DFT results

TiTaW (space group P3m1), (11-20) surface, 9.0 Å film by EAM (force field) -> γ$_{surf}$ 1.90 J/m^2
GdPd2In (space group Fm-3m), (110) surface, 4.8 Å film by DFT-PBEsol -> γ$_{surf}$ 0.95 J/m^2
Gd2S3-type Y$_2$O$_3$(001) surface, 12.8-Å-thick slab by DFT-HSE06 -> γ$_{surf}$ 1.88 J/m^2 [measured: Y2O3 (cubic, Ia-3): mean surface energy 1.66 J/m² (surface enthalpy)]
MgPbSnSe$_3$(11-20) surface (space group P3m1, No. 156), 10.3-Å-thick slab by revTPSS (remark: doubtful: it includes the strain energy of another functional's geometry) -> γ$_{surf}$ 0.44 J/m^2
AgBi$_2$S$_3$Cl(010) surface (space group P2$_1$/m, No. 11), 7.9-Å-thick slab by DFT-PBEsol -> γ$_{surf}$ 0.40 J/m^2
La$_4$GeP$_2$(010) surface (space group Cmcm, No. 63), 13.7-Å-thick slab by DFT-r2SCAN -> γ$_{surf}$ 1.13 J/m^2
YIr$_4$Ge$_6$(100) surface (space group I-42m, No. 121), 9.9-Å-thick slab by DFT-r2SCAN -> γ$_{surf}$ 1.87 J/m^2
TaMo$_2$N$_3$(10-10) surface (space group P-31m, No. 162), 4.3-Å-thick slab by DFT-HSE06 (remark: doubtful: it includes the strain energy of another functional's geometry) -> γ$_{surf}$ 2.83 J/m^2
MnCu$_3$Al$_6$(11-20) surface (space group P3m1, No. 156), 6.1-Å-thick slab by HSE12s (remark: doubtful: it includes the strain energy of another functional's geometry) -> γ$_{surf}$ 0.93 J/m^2
BaFeP(101) surface (space group P4/nmm, No. 129), 10.6-Å-thick slab by DFT-r2SCAN (remark: doubtful: the cell isn't fully relaxed) -> γ$_{surf}$ 0.67 J/m^2
Y$_3$InS(100) surface (space group Cmcm, No. 63), 5.8-Å-thick slab by DFT-PBEsol -> γ$_{surf}$ 1.25 J/m^2
Fe$_4$Pd$_5$(110) surface (space group I4/mmm, No. 139), 11.3-Å-thick slab by DFT-PBEsol -> γ$_{surf}$ 2.35 J/m^2